r²SCAN gives Ga<sub>3</sub>IrLa<sub>2</sub>Pt<sub>4</sub> (P-4m2, tetragonal) a ⟨V<sub>Bader</sub>⟩(La) of 20.5 Å3, a ⟨V<sub>Bader</sub>⟩(Ir) of 20.9 Å3, a ⟨V<sub>Bader</sub>⟩(Pt) of 22.6 Å3 and a ⟨V<sub>Bader</sub>⟩(Ga) of 13.6 Å3.